Calculations on Cu₂O doped to 10^19 cm⁻³ with lithium and grown at 1020 °C with the anion chemical potential a fraction 0.1 of the way from the anion-poor to the anion-rich limit with VASP (PBEsol) yield an acceptor level measured from the valence-band edge of 0.145 eV and a log10 of the solubility limit in cm⁻³ of 21.35.
With our DFT code (r²SCAN), we obtain for Mg-doped cubic GaN (10^16 cm⁻³) grown at 950 °C with an anion share of 1 an acceptor level measured from the valence-band edge of 0.127 eV.